Simulation summary

| compound | symmetry | theory | result |
|---|---|---|---|
| monoclinic Ag2SbF8 | C2/m | r2SCAN+rVV10 | density 5.22 g/cc |
| orthorhombic Ba2YScS5 | Cmc21 | r2SCAN+rVV10 | effective electron mass in the a direction 0.36 m0; effective mass of electrons along the crystallographic c axis 0.51 m0; me*[010] 1.2 m0 |
| monoclinic La4Sb3Se | P2/c | r2SCAN+rVV10 | La 5d projected DOS at the Fermi level (states/eV per La atom) 0.45; La 4f projected DOS at the Fermi level (states/eV per La atom) 0.070; Sb 5s projected DOS at the Fermi level (states/eV per Sb atom) 0.002; Sb 5p projected DOS at the Fermi level (states/eV per Sb atom) 0.079; Se 4p projected DOS at the Fermi level (states/eV per Se atom) 0.041 |
| monoclinic Co3Nb(PO4)4 | Pm | r2SCAN+U shifted to the HSE06 gap | long-wavelength index of refraction 1.91; high-frequency dielectric constant ε∞ 3.64; refractive index at 589 nm 1.98; optical anisotropy Δn in the long-wavelength limit 0.130; birefringence at a wavelength of 589 nm 0.231; photon energy at which the direct absorption coefficient reaches 1 μm⁻¹ 1.82 eV |